Compound, Space group, Method, Result
hexagonal intermetallic Ti3MnRu2Al3, "P-62m, hexagonal", DFT-r2SCAN, "electrons per atom (filled shells, Ti 3d) 2.9; band centre from the Fermi level (filled shells, Ti 3d) -1.84 eV; electrons per atom (filled shells, Mn 3d) 6.0; band centre from the Fermi level (filled shells, Mn 3d) -1.47 eV; electrons per atom (filled shells, Ru 4d) 7.6; band centre from the Fermi level (filled shells, Ru 4d) -2.28 eV"
trigonal FeZrSbO6, "P312, trigonal", r²SCAN+U, "electrons per atom (filled shells, Sb 5p) 1.0; band centre from the valence band top (filled shells, Sb 5p) -4.75 eV; electrons per atom (filled shells, O 2p) 5.0; band centre from the valence band top (filled shells, O 2p) -2.55 eV"
tetragonal calcium ruthenium zinc carbide (CaRu2Zn2C), "P4/mmm, tetragonal", DFT-r2SCAN, "electrons per atom (filled shells, Ru 4d) 7.5; band centre from the Fermi level (filled shells, Ru 4d) -2.42 eV; electrons per atom (filled shells, Zn 3d) 10; band centre from the Fermi level (filled shells, Zn 3d) -7.20 eV; electrons per atom (filled shells, C 2p) 3.2; band centre from the Fermi level (filled shells, C 2p) -4.43 eV"
hexagonal europium nickel boride (EuNi4B), "P6/mmm, hexagonal", DFT-r2SCAN, "electrons per atom (filled shells, B 2p) 2.6; band centre from the Fermi level (filled shells, B 2p) -4.25 eV"